Simulation summary

We ran r²SCAN+rVV10 on Li2GeS3 in Cc and found that its magnetic moment is 0.00 Bohr magnetons per atom.
When Mg2CdZn2Te5 in I-4m2 is calculated with r2SCAN, the magnetic moment is 0.00 Bohr magnetons per atom.
When FeMnNiS$_{4}$ in No. 74 is calculated with r2SCAN, the magnetic moment is 0.14 Bohr magnetons per atom.
We ran r2SCAN on Bi$_{3}$O$_{5}$ in No. 12 and found that its magnetic moment is 0.00 Bohr magnetons per atom.
We ran rev-vdW-DF2 on Se$_{2}$TeY$_{2}$ in No. 71 and found that its magnetic moment is 0.00 Bohr magnetons per atom.
We ran r²SCAN+rVV10 on Sb$_{4}$TaV$_{4}$ in No. 87 and found that its magnetic moment is 0.00 Bohr magnetons per atom.
When Ag2CuAsS4 in Pmn21 is calculated with r2SCAN, the magnetic moment is 0.00 Bohr magnetons per atom.
When MoO$_{12}$P$_{3}$Ti in No. 148 is calculated with r2SCAN (remark: the magnetic order is undecided), the magnetic moment is 0.06 Bohr magnetons per atom.
We ran r²SCAN+U on hexagonal CoO and found that its magnetic moment is 0.00 Bohr magnetons per atom.
When O$_{7}$Sc$_{2}$Ti$_{2}$ in No. 2 is calculated with r²SCANh, the magnetic moment is 0.00 Bohr magnetons per atom.
We ran r2SCAN on BaGe$_{2}$Ru$_{2}$ in No. 70 and found that its magnetic moment is 0.00 Bohr magnetons per atom.
We ran r²SCAN+rVV10 on Ca2MnS3 in Pnma and found that its magnetic moment is 0.00 Bohr magnetons per atom.